Crystal & Space group & Case & Method & Result \\
\hline
K2PtH4 & P4_2/mnm, no. 136 & (100)-oriented surface, film thickness 5.6 Å & HISS & ionization energy 5.8 eV \\
Be2H4BNO3F2 & R3, no. 146 & Si_{B}, 1 of 4 replaced & r2SCAN-L & net spin moment of the cell 1 μB; largest spin moment on one atom 0.290 μB \\